Calculated properties

## an adlayer of CN on Al-terminated Al3Ti(110), 1.4 nm² cell
rev-vdW-DF2 results
remark: not checked against measurements; the surface itself rearranges; at best metastable in rev-vdW-DF2; may be far too high, as forms that rebuild the surface were set aside
Ē_f per adsorbate (θ = 10.0 nm⁻², zero of energy: CH4(g), NH3(g), H2(g)): 2.16 eV

## Ru(0001) slab with a SiCl adsorbate layer, 1.02 nm² surface supercell
optB88-vdW//rev-vdW-DF2 results
Ē_f per adsorbate (θ = 10.8 nm⁻², zero of energy: SiH4(g), HCl(g), H2(g)): -2.06 eV

## layer of F adatoms on the (0001) surface of Ti5Si3 with mixed Si-Ti termination, 1.44 nm² surface supercell
rev-vdW-DF2 results
remark: not checked against measurements
ΔEf per adsorbate at 4.2 nm^-2 vs. F2(g), mean: -4.78 eV
ΔEf per adsorbate at 6.3 nm^-2 vs. F2(g), mean: -4.53 eV
ΔEf per adsorbate at 8.3 nm^-2 vs. F2(g), mean: -4.32 eV

## an adlayer of CH3O on Ni/Si-terminated NiSi(111), 1.16 nm² cell
rev-vdW-DF2 results
remark: not checked against measurements; the surface itself rearranges; may be far too high, as forms that rebuild the surface were set aside
Ē_f per adsorbate (θ = 11.2 nm⁻², zero of energy: CH4(g), H2O(g), H2(g)): 0.65 eV

## CH3C on γ-phase TiAl(110) with Al termination, 1.37 nm² surface supercell
RPBE//rev-vdW-DF2 results
remark: not checked against measurements
E_f per adsorbate at 0.7 nm⁻² (average, referenced to CH4(g) and H2(g)): 2.18 eV
E_f per adsorbate at 2.9 nm⁻² (average, referenced to CH4(g) and H2(g)): 2.19 eV
E_f per adsorbate at 4.4 nm⁻² (average, referenced to CH4(g) and H2(g)): 2.36 eV
E_f per adsorbate at 5.8 nm⁻² (average, referenced to CH4(g) and H2(g)): 2.54 eV
E_f per adsorbate at 7.3 nm⁻² (average, referenced to CH4(g) and H2(g)): 2.72 eV

## CH3O adlayer on the Al-terminated RuAl (100) facet, 1.07 nm² surface supercell
rev-vdW-DF2 results
remark: not checked against measurements; the surface itself rearranges; at best metastable in rev-vdW-DF2; a forced packing, past saturation
Ē_f per adsorbate (θ = 13.0 nm⁻², zero of energy: CH4(g), H2O(g), H2(g)): 0.66 eV

## an adlayer of SiH3 on Mo(110), 1.12 nm² cell
optB88-vdW//rev-vdW-DF2 results
E_f per adsorbate at 0.9 nm⁻² (average, referenced to SiH4(g) and H2(g)): -1.96 eV
E_f per adsorbate at 1.8 nm⁻² (average, referenced to SiH4(g) and H2(g)): -2.05 eV
E_f per adsorbate at 2.7 nm⁻² (average, referenced to SiH4(g) and H2(g)): -2.01 eV

## layer of adsorbed SiCl on Si-terminated hexagonal MoSi2(10-11), 1.07 nm² surface supercell
RPBE//rev-vdW-DF2 results
remark: not checked against measurements
Ē_f per adsorbate (θ = 8.4 nm⁻², zero of energy: SiH4(g), HCl(g), H2(g)): -0.64 eV
Ē_f per adsorbate (θ = 9.4 nm⁻², zero of energy: SiH4(g), HCl(g), H2(g)): -0.46 eV
Ē_f per adsorbate (θ = 10.3 nm⁻², zero of energy: SiH4(g), HCl(g), H2(g)): -0.30 eV

## adlayer of bromine atoms on the Si/Ti-terminated (131) facet of TiSi2 in the C54 structure (unit cell with a < b < c), 1.11 nm² surface supercell
RPBE//rev-vdW-DF2 results
remark: not checked against measurements
ΔEf per adsorbate at 0.9 nm^-2 vs. Br2(g), mean: -2.19 eV
ΔEf per adsorbate at 1.8 nm^-2 vs. Br2(g), mean: -2.16 eV
ΔEf per adsorbate at 2.7 nm^-2 vs. Br2(g), mean: -2.13 eV
ΔEf per adsorbate at 4.5 nm^-2 vs. Br2(g), mean: -1.87 eV
ΔEf per adsorbate at 5.4 nm^-2 vs. Br2(g), mean: -1.80 eV
ΔEf per adsorbate at 7.2 nm^-2 vs. Br2(g), mean: -1.44 eV

## an adlayer of CH3C on Mo/N-terminated β-Mo2N(001), 1.08 nm² cell
r²SCAN+rVV10//rev-vdW-DF2 results
remark: not checked against measurements
E_f per adsorbate at 7.4 nm⁻² (average, referenced to CH4(g) and H2(g)): 1.90 eV
E_f per adsorbate at 8.3 nm⁻² (average, referenced to CH4(g) and H2(g)): 2.05 eV
E_f per adsorbate at 9.3 nm⁻² (average, referenced to CH4(g) and H2(g)): 2.15 eV

## an adlayer of acac on Rh(111), 1.57 nm² cell, acac: acetylacetonate
r²SCAN+rVV10//rev-vdW-DF2 results
remark: not checked against measurements; lies above a mixture of thinner and denser layers in rev-vdW-DF2; the slab's lower magnetic state isn't used
Ē_f per adsorbate (θ = 3.8 nm⁻², zero of energy: CH4(g), H2O(g), H2(g)): 5.19 eV

## Co(0001) slab with a C2H5 adsorbate layer, 0.85 nm² surface supercell
optB88-vdW//rev-vdW-DF2 results
remark: not checked against measurements
E_f per adsorbate at 9.4 nm⁻² (average, referenced to CH4(g) and H2(g)): 1.83 eV